crystal; space group; system; method; remark; result
Pb2SnSTe2; P3m1, trigonal; -; HSE06; -; calculated minimum vertical band gap 0.798 eV
TaV5Rh2; P-4m2, tetragonal; -; r2SCAN; -; "a 4.800 Å; c-axis length 4.868 Å"
InAl3PAs3; P3m1, trigonal; (11-20) slab, 6.1 Å thick; HISS; -; ionization potential 6.09 eV
BaSrPt2In4; P-1, triclinic; -; SevenNet-l3i5 (machine-learned potential); -; bulk modulus K 39 GPa
CaSb; P6_3/mmc, hexagonal; (10-10) slab, 8.2 Å thick; PBEsol+D3(BJ); -; E_vac − EF 3.01 eV
AuAlS2; P4_2/m, tetragonal; V_Au[0], vs. pure elements, 32 atoms/cell; PBEsol; -; E_f 1.29 eV
rock-salt GaN; Fm-3m; Be substituting for Ga, 1 in 27; r2SCAN; -; ΔE_sub 0.45 eV
BaSrBiAt; R3m, rhombohedral; V_Sr[0], 28-atom host supercell; HSE06; -; "mean outward displacement of first-shell atoms from the defect site 0.052 Å; maximum displacement of a host atom from its unrelaxed position 0.159 Å"
Pt2GeSn; Pmmn, orthorhombic; (100) slab, 7.9 Å thick; PBEsol; -; surface energy 1.17 J/m^2
CaPd4Ga6; P-6m2, hexagonal; -; PET-OMat-S (machine-learned potential); -; bulk modulus K 94 GPa
Ti5Mo; P-1, triclinic; -; rev-vdW-DF2; -; DOS near EF (about ±0.4 eV) 1.311 states/eV per atom
Mn2CuGe; P4/mmm; -; BLYP; -; "DOS near EF (about ±0.4 eV) 0.674 states/eV per atom; electron spin polarization in an energy window around EF -24.24 %; maximum spin magnetic moment on a single atom 2.628 Bohr magnetons"
Y4AuAl3; P4/mmm, tetragonal; -; r2SCAN; -; atomic volume 23.4 A^3/atom
Y3Sc2InN6; P-3m1; neutral N interstitial, 36-atom cell; r2SCAN; -; maximum displacement of a host atom from its unrelaxed position 0.630 Å
Y3Au2Ge4; C2/m; (010) surface, 8.7 Å film; LDA; doubtful: it includes the strain energy of another functional's geometry; surface energy 1.27 J/m^2
Ga3Al2NP4; Cm, monoclinic; (010) slab, 3.7 Å thick; HSE06; -; "mean NN distance 2.105 Å; vertical distance between the film's topmost and bottommost nuclei 2.947 Å; minimum atomic pair distance r_min 1.807 Å"
W2Ir5Pt; Amm2, orthorhombic; -; r2SCAN; -; "a 4.417 Å; b lattice parameter 5.533 Å; c-axis length 9.539 Å"
Ta3Bi2S6; P63/mcm; neutral S-on-Bi antisite, 44-atom cell, from the pure elements; HSE06; doubtful: it includes the strain energy of another functional's geometry; E_f 0.94 eV
Ti2RhS4; C2/m, monoclinic; (110) slab, 9.7 Å thick; PBEsol; -; E_vac − EF 4.99 eV
MgScZr2; -; (110)-oriented film, roughly 9 Å in thickness, outermost Mg sites occupied by Li; HSE06; -; E_vac − EF 3.45 eV
TiAuIn2; P4/mmm, tetragonal; -; LDA; -; DOS near EF (about ±0.4 eV) 0.567 states/eV per atom
PdNi2Al3; P4/mmm, tetragonal; -; optB86b-vdW; doubtful: it includes the strain energy of another functional's geometry; heat of formation -0.72 eV per atom
Ag2SnGeBr6; R3, rhombohedral; -; HSE06; -; "calculated width of the largest electronic gap close to EF 2.583 eV; calculated highest occupied to lowest unoccupied eigenvalue gap 2.583 eV"
MnRe3Al2; Amm2, orthorhombic; -; HSE06; doubtful: it includes the strain energy of another functional's geometry; energy of mixing ΔE_mix (reference states: Mn2Al and Re2Al, both in space group I4/mmm) 33.56 meV per atom